With SevenNet-l3i5+D3(BJ) (machine-learned potential), we obtain for a neutral H interstitial in BiSF [Pnma] (24-atom cell, from the pure elements) an E<sub>form</sub> of 0.29 eV.

With GGA-PBEsol, we obtain for a neutral sulfur antisite on the selenium site in Y<sub>8</sub>CSe<sub>3</sub>S<sub>4</sub> [R-3m, rhombohedral] (32-atom cell, from the pure elements) an E<sub>form</sub> of -0.61 eV.

With r²SCAN, we obtain for a neutral In vacancy (site 2 of 3) in ScZr4In5 [P4/mmm] (40-atom cell, from the pure elements) an E<sub>form</sub> of 2.48 eV.

With GGA-PBEsol, we obtain for the neutral nitrogen interstitial in Nb<sub>8</sub>Mn [I4/mmm, tetragonal] (27-atom cell, Mn-rich) an E<sub>form</sub> of -2.60 eV.

With r²SCAN, we obtain for a neutral O interstitial in Mg14YSc [P4/mmm] (64-atom cell, from the pure elements) an E<sub>form</sub> of -4.70 eV.

Calculations on a neutral In-on-Zn antisite in CaZnIn [Pnma] (24-atom cell, from the pure elements) with r²SCAN yield an E<sub>form</sub> of -0.24 eV.

Calculations on a neutral missing zirconium atom (site 1 of 3) in Zr<sub>6</sub>NbC<sub>7</sub> [R-3m, rhombohedral] (42-atom cell, from the pure elements) with MACE-MPA-0 (machine-learned potential) (remark: doubtful: the cell's symmetry or starting geometry may have kept it from a lower structure) yield an E<sub>form</sub> of 7.82 eV.

Calculations on a neutral V vacancy (site 1 of 2) in V2CGe [R3m] (28-atom cell, from the pure elements) with r²SCAN yield an E<sub>form</sub> of 2.78 eV.

Calculations on a neutral magnesium antisite on the nickel site (16-fold site) in MgNi<sub>3</sub> [P-4m2, tetragonal] (24-atom cell, Mg-rich) with SevenNet-l3i5 (machine-learned potential) yield an E<sub>form</sub> of -1.51 eV.

With GGA-PBEsol, we obtain for a neutral Ni-on-Pt antisite in CoPtNi2 [P4/mmm] (32-atom cell, from the pure elements) an E<sub>form</sub> of 0.42 eV.

Calculations on a neutral phosphorus antisite on the indium site in InAl<sub>4</sub>P<sub>4</sub>Sb [R3m, rhombohedral] (40-atom cell, from the pure elements) with HSE (remark: doubtful: it includes the strain energy of another functional's geometry) yield an E<sub>form</sub> of 2.42 eV.

With r2SCAN+D3(BJ), we obtain for a neutral Nb vacancy (site 2 of 2) in HfNb2TiO8 [Pm] (24-atom cell, from the pure elements) an E<sub>form</sub> of 5.00 eV.

Calculations on a neutral Zn-on-In antisite in Y2Zn2In [P4/mbm] (30-atom cell, from the pure elements) with GGA-PBEsol yield an E<sub>form</sub> of 0.79 eV.

Calculations on a neutral missing arsenic atom in YNbAsO [P4/nmm, tetragonal] (32-atom cell, from the pure elements) with MACE-MPA-0 (machine-learned potential) yield an E<sub>form</sub> of 2.41 eV.

With rev-vdW-DF2, we obtain for a neutral missing tantalum atom (next to 6 Se) in TaWSe<sub>2</sub>Te<sub>2</sub> [P3m1, trigonal] (36-atom cell, from the pure elements) (remark: doubtful: it includes the strain energy of another functional's geometry) an E<sub>form</sub> of 3.63 eV.

With GGA-PBEsol, we obtain for a neutral Si-on-Sn antisite in SnSi3 [Pmmn] (32-atom cell, Sn-rich) an E<sub>form</sub> of -0.26 eV.

Calculations on a neutral missing copper atom in PdCuAl<sub>2</sub> [P4/mmm, tetragonal] (32-atom cell, from the pure elements) with GGA-PBEsol yield an E<sub>form</sub> of 0.51 eV.

Calculations on a neutral missing germanium atom (next to 1 Si and 3 Sn) in Si<sub>7</sub>Ge<sub>2</sub>Sn<sub>5</sub> [Cm, monoclinic] (42-atom cell, from the pure elements) with LDA (remark: doubtful: it includes the strain energy of another functional's geometry) yield an E<sub>form</sub> of 1.52 eV.

Calculations on a neutral missing arsenic atom (site 2 of 2) in TaNb<sub>5</sub>As<sub>2</sub>P<sub>4</sub> [Cm, monoclinic] (36-atom cell, from the pure elements) with SG4 (remark: doubtful: it includes the strain energy of another functional's geometry) yield an E<sub>form</sub> of 4.32 eV.

With r2SCAN+D3(BJ), we obtain for a neutral missing selenium atom in YInSe<sub>3</sub> [R-3, rhombohedral] (30-atom cell, from the pure elements) an E<sub>form</sub> of 2.59 eV.

Calculations on a neutral In-on-Ba antisite (site 2 of 2) in Ba3In2WO9 [P-3m1] (45-atom cell, from the pure elements) with GGA-PBEsol yield an E<sub>form</sub> of 5.00 eV.

With r²SCAN, we obtain for a neutral F interstitial in BaOsBiO6 [P312] (27-atom cell, from the pure elements) an E<sub>form</sub> of -2.92 eV.

Calculations on a neutral missing cobalt atom in Ru<sub>2</sub>CoNi<sub>3</sub>Al<sub>6</sub> [P3m1, trigonal] (48-atom cell, from the pure elements) with r²SCAN yield an E<sub>form</sub> of 1.15 eV.

Calculations on a neutral tellurium interstitial in Cd<sub>6</sub>Se<sub>5</sub>Te [Pmm2, orthorhombic] (24-atom cell, from the pure elements) with LDA (remark: doubtful: it includes the strain energy of another functional's geometry) yield an E<sub>form</sub> of 1.51 eV.